Simulation summary

| crystal | symmetry | method | shear modulus [GPa] | Young's modulus [GPa] |
|---|---|---|---|---|
| Zr$_3$Re$_3$OsBe$_2$ | P4$_3$22 | r²SCAN | 75 | 201 |
| V$_2$CrFe | Fm$\bar{3}$m | r²SCAN | 96 | 224 |